| crystal | space group | system | method | remark | result |
|---|---|---|---|---|---|
| H2S(ads) on clean Re(0001) | - | coverage 0.95 per nm², reacted: split into S (on Re) and 2 × H (on Re), 2 S-H bonds opened | rev-vdW-DF2 | the same calculation in r2SCAN+rVV10 missed its lab check; other products may be lower | reactive adsorption energy relative to the gas-phase molecule (negative = exothermic) -3.99 eV |
| scission of CHNH* into HCN* and H* on the (100) face of the δ phase of Ni2Si terminated by Ni (axes b < a < c) | - | - | optB88-vdW//rev-vdW-DF2 | not checked against measurements | energy change of the surface reaction, each species adsorbed on its own 0.47 eV |
| cluster of 5 rhodium atoms on an octahedrally coordinated (1T) PtSe2 monolayer | - | lowest-energy geometry found, no chemical reaction with the support | r2SCAN+rVV10 | this method missed its lab check; rests on an intact structure that is metastable against reacting with the surface | cluster binding energy per atom vs. separated adatoms on the surface (positive = bound) 0.78 eV; ΔE for detaching one adatom to infinite separation on the surface 1.25 eV; E_f/atom, referenced to the bulk metal 2.07 eV; per-atom atomisation energy of the adsorbed cluster into gas-phase atoms, leaving the clean slab 3.72 eV; energy cost of dividing into two surface-bound clusters with 3 and 2 atoms 2.08 eV |
| the coincidence interface of Ru(0001) with β-Si3N4(0001) | - | matched at 25:3 surface cells, rotated by 30°, Si3N4 strained by 2.6% and 2.6% | r2SCAN meta-GGA | an idealized interface | minimum Ru-N separation across the interface 2.09 Å; minimum Ru-Si separation across the interface 2.30 Å |
| rhodium silicide | P213 | freestanding [110]-oriented nanowire, 1.16 nm in diameter,, wire stoichiometry Rh27Si27, 54 atoms in the 1D unit cell | r2SCAN meta-GGA | - | average bond length change upon relaxation from the ideal cut -1.4 %; greatest width of the nanowire between atomic centres 10.7 Å |
| reaction WF(NH2)(g) + e⁻ → WF⁻(g) + NH2(g) | - | - | ωB97M-V//ωB97X-D3(BJ) | not checked against measurements; a ground state's spin is unsure | 0 K thermochemical threshold energy 3.28 eV |
| atomic O adsorbed on α-cristobalite SiO2(101) with 2.4 OSiMe3 and 2.4 OH per nm² | - | coverage 0.61 per nm², reacted: CH3O (with CH3 from the surface, on Si) | ωB97M-V//r2SCAN+rVV10 | not checked against measurements; one of several forms of this termination; other products may be lower | reactive adsorption energy relative to the gas-phase molecule (negative = exothermic) -5.60 eV |
| amorphous HfO2 with 6.7 OH per nm² | - | surface Hf atom (bonded to 7 O, and to O of the adsorbate; 3.7 Å below the adsorbate-free surface's top heavy atom) beside reacted HCOOH (split into CHO2 (on Hf) and H (on O)), coverage 0.84 per nm² | PBEsol ΔSCF on r2SCAN+rVV10 geometries | its lab check passed, but had no case like this; one small patch, and a learned potential made the glass; its calibration, in a metal, may not carry over; other products may be lower; less sure for a transition metal in a compound | Hf 4f7/2 binding energy (referenced to the vacuum level of the adsorbate-free surface, calibrated to one measured line) 20.58 eV |